We ran GGA-PBEsol on monoclinic Na2Ag2ThS4 (C2/m) and found that its mean electron mass is 0.31 m_e. We ran GGA-PBEsol on orthorhombic Ba4LiAg3P4 (Imm2) (remark: doubtful: the gap is so narrow that the bands may be inverted) and found that its mean electron mass is 0.47 m_e. We ran LDA on monoclinic PbHgBr2I2 (C2/m) and found that its mean electron mass is 0.26 m_e. We ran TASK on tetragonal CaMgAsBr (P4/nmm) and found that its mean electron mass is 0.82 m_e. When monoclinic PbSnSSe (P21/m) is calculated with HSE (remark: doubtful), the mean electron mass is 0.16 m_e. We ran r2SCAN+D3(BJ)-ATM on Be2PN3 (Cmc21) and found that its mean electron mass is 0.56 m_e. We ran r2SCAN+D3(BJ) on monoclinic In5P4Sb (Cm) and found that its mean electron mass is 0.06 m_e. When orthorhombic CsLi2As (Pmmn) is calculated with GGA-PBEsol, the mean electron mass is 0.22 m_e. We ran r²SCAN on Ba6BiSb2Br3 (C2/m) (remark: doubtful) and found that its mean electron mass is 0.43 m_e. We ran PBEsol+U on tetragonal Zn2GaPN4 (I-4) and found that its mean electron mass is 0.33 m_e. We ran r²SCAN on tetragonal CsRbAgCl7 (I-4m2) and found that its mean electron mass is 0.51 m_e. When orthorhombic Zn3SSeTe (Imm2) is calculated with MVS, the mean electron mass is 0.21 m_e. When Sr2SnF8 (C2/m) is calculated with GGA-PBEsol, the mean electron mass is 0.75 m_e. When rhombohedral Pb2CdSnSe4 (R3m) is calculated with r²SCAN (remark: doubtful), the mean electron mass is 0.16 m_e. When triclinic MgGa2Se3Te (P1) is calculated with LDA, the mean electron mass is 0.16 m_e. We ran r²SCAN on LiCd2AlO4 (I-42m) and found that its mean electron mass is 0.31 m_e.